{"formula": "Sr2Cu3O4Br2", "sg": "I4/mmm, tetragonal", "case": "uniaxial strain ε = -0.5% along [001]", "xc": "DFT (PBEsol)", "mean transverse strain [%]": 0.050}
{"formula": "LaYGa2O6", "sg": "R32, rhombohedral", "case": "uniaxial strain ε = -1% along [0001]", "xc": "DFT (PBEsol)", "mean transverse strain [%]": 0.228}